formula, case, method, remark, result
low-density non-crystalline InGaZnO4 (mass density 4.75 g/cm³), "O atom (bonded to 1 In, 1 Ga and 2 Zn; 3.39 Å from the defect) at interstitial H (charge -1; as a hydroxyl; nearest metals Ga at 2.6 Å, In at 2.9 Å, In at 3.0 Å, Ga at 3.8 Å and Zn at 3.8 Å)", r²SCAN, "not checked against measurements; a learned potential made the glass; metals trap two of the electrons, and in HSE06 such forms are almost never as stable as charge +1; without the cell's charged background, about 0.2 eV higher per unit of positive charge; with the core hole its sign may differ", "initial-state contribution to the O 1s binding energy shift from the average over O atoms in the defect-free film 0.34 eV; O 1s binding energy shift without final-state effects, relative to the same atom in the absence of the defect -0.41 eV"
α-cristobalite SiO2(101) with 4.9 Q³ silanols/nm², "surface O atom (bonded to H and Si, and to Zr of the adsorbate; level with the adsorbate-free surface's top heavy atom) beside the adsorbed product of the step O-Zr(NEtMe)3* + H2O → O-Zr(NEtMe)2(OH)* + HNEtMe (earlier: Zr(NEtMe)4 binds at O-H and loses NEtMe as HNEtMe), surface coverage 0.61 nm⁻²", PBEsol ΔSCF on r²SCAN+rVV10 geometries, "its lab check passed, but had no case like this; the product may have lower forms", O 1s core-electron binding energy (CEBE) from the adsorbate-free substrate's vacuum level on a scale anchored to one measured line 538.84 eV; O 1s CLS relative to the substrate component 0.90 eV